First-principles data

formula	symmetry	theory	formation enthalpy [eV per atom]
NaFe(SeO₄)₂	C2/m	r2SCAN+U	-1.2